First-principles data

## MgCdZn2O4 in Pm
PBE results
lattice parameter along the a axis: 4.735 Å
unit-cell edge length b: 3.344 Å
lattice parameter c: 6.747 Å
density: 5.152 g/cc
mean nearest-neighbour distance: 2.024 Å
conventional unit-cell parameter β: 90.03 degrees

## HgZnSeTe in R3m, +2.4% biaxial strain in the (0001) plane
PBE results
lattice parameter along the a axis: 4.506 Å
lattice parameter c: 21.11 Å
density: 6.343 g/cc
mean nearest-neighbour distance: 2.605 Å
shortest Se–neighbor distance in the first coordination shell: 2.472 Å
longest Se bond length in the first coordination shell: 2.751 Å

## Zn2SeTe in R3m, +1% uniaxial strain along [0001]
PBEsol results
lattice parameter along the a axis: 4.134 Å
lattice parameter c: 20.49 Å
density: 5.540 g/cc
mean nearest-neighbour distance: 2.495 Å
shortest Se–neighbor distance in the first coordination shell: 2.447 Å
longest Se bond length in the first coordination shell: 2.504 Å

## Al2NP in R3m, -3% uniaxial strain along [1-100]
PBEsol results
lattice parameter along the a axis: 3.380 Å
lattice parameter c: 17.51 Å
density: 2.789 g/cc
mean nearest-neighbour distance: 2.014 Å
shortest P–neighbor distance in the first coordination shell: 2.245 Å
longest P bond length in the first coordination shell: 2.342 Å

## SnMoS4, 2D sheet
PBE results
lattice parameter along the a axis: 3.346 Å
unit-cell edge length b: 6.312 Å
mean nearest-neighbour distance: 2.458 Å
distance between the outermost atomic planes: 3.138 Å

## Pb3Zn2SeTe4 in C2/m
r²SCAN results
lattice parameter along the a axis: 16.84 Å
unit-cell edge length b: 4.445 Å
lattice parameter c: 11.15 Å
density: 6.898 g/cc
mean nearest-neighbour distance: 2.732 Å
conventional unit-cell parameter β: 129.3 degrees

## ZrTa3Nb4N8 in P3m1, -0.75% biaxial strain in the (0001) plane
PBE results
lattice parameter along the a axis: 2.976 Å
lattice parameter c: 22.45 Å
density: 10.78 g/cc
mean nearest-neighbour distance: 2.205 Å
shortest Nb–neighbor distance in the first coordination shell: 2.174 Å
longest Nb bond length in the first coordination shell: 2.229 Å

## Na2AgI3 in P-3m1, +0.8% biaxial strain in the (0001) plane
PBEsol results
lattice parameter along the a axis: 4.458 Å
lattice parameter c: 10.75 Å
density: 4.798 g/cc
mean nearest-neighbour distance: 3.107 Å
shortest I–neighbor distance in the first coordination shell: 3.031 Å
longest I bond length in the first coordination shell: 3.201 Å